crystal; case; functional; remark; core-level C 1s binding energy (from the vacuum level of the adsorbate-free surface, calibrated to one measured line) [eV]
(0001) face of beta-Si3N4 bearing 6.0 NH2 and 6.0 NH species per square nanometre; "C atom (bonded to 3 F and C; C-F 1.32 to 1.36 Å, C-C 1.55 Å) of intact adsorbed hexafluoroacetylacetone (enol), coverage 0.67 per nm²"; PBEsol ΔSCF on r2SCAN+rVV10 geometries; "its lab check passed, but had no case like this; at best metastable, as a reacted form is lower; less sure, as electrons probably drifted into a level that the hole pulls down"; 295.69